Computed values

We ran RPBE on interstitial C at the Σ5 (210)[001] symmetric tilt grain boundary in L12 Al3Sc (0.89 solute atoms per nm²) (remark: not checked against measurements) and found that its E_seg (best site, relative to the matching site in bulk Al3Sc, negative if bound) is -0.34 eV.